At the HISS level, a (010) slab of TaCo (Cmcm) (t_film = 4.1 Å) shows a computed band gap of 0.00 eV.
At the HSE06 level, the As_S defect (next to 2 Hf and 1 Zr) in a sheet of HfZrS2Se2 (1 out of 12) shows a computed gap between filled and empty levels of 0.000 eV.